Ga4Al3As7 (Cm) (ordered Cm structure with 48% unlike-atom pairs) was studied in PBEsol, where its hole conductivity effective mass (directional harmonic mean) equals 0.144 mₑ. Within rev-vdW-DF2, ordered Sn0.5Ge0.5O (Cm) is found to have a hole conductivity effective mass (directional harmonic mean) of 1.084 mₑ. novgorodovaite (CaCH2O3Cl) (biaxially strained by +1% in the (001) plane) was studied in PBEsol (remark: doubtful), where its hole conductivity effective mass (directional harmonic mean) equals 2.977 mₑ. Ba3HfTi2O9 (Pmm2) was studied in SCAN (remark: doubtful), where its hole conductivity effective mass (directional harmonic mean) equals 1.310 mₑ. Within PBEsol, ordered In0.6Al0.4P (I-4m2) (biaxially strained by -1% in the (001) plane) is found to have a hole conductivity effective mass (directional harmonic mean) of 0.231 mₑ, a ΔE vs. the undeformed cell of 1.520 meV per atom and a mean in-plane normal stress in the tension-positive convention of -1.044 GPa. AgCu3O2 (R-3m) was studied in PBE+D3(BJ), where its hole conductivity effective mass (directional harmonic mean) equals 0.494 mₑ. TiSi2O6 (C222) (on the lattice of SnSi2O6) was studied in PBE, where its hole conductivity effective mass (directional harmonic mean) equals 2.297 mₑ. Sr3HfF10 (Pmmm) was studied in mBJ (remark: doubtful), where its hole conductivity effective mass (directional harmonic mean) equals 7.090 mₑ. HgC2Se2 (Pc) was studied in PBEsol+D3(BJ), where its hole conductivity effective mass (directional harmonic mean) equals 0.995 mₑ. Within rSCAN, CsRbGeBr3I3 (C2) (on the lattice of CsRbSnBr3I3) (remark: doubtful) is found to have a hole conductivity effective mass (directional harmonic mean) of 0.907 mₑ. Ge2SbAsSe5 (P3m1) was studied in GLLB-SC, where its hole conductivity effective mass (directional harmonic mean) equals 0.184 mₑ. LaTaN2O (Fmmm) (+2% axial strain in the [010] direction) was studied in PBEsol (remark: doubtful), where its hole conductivity effective mass (directional harmonic mean) equals 0.298 mₑ.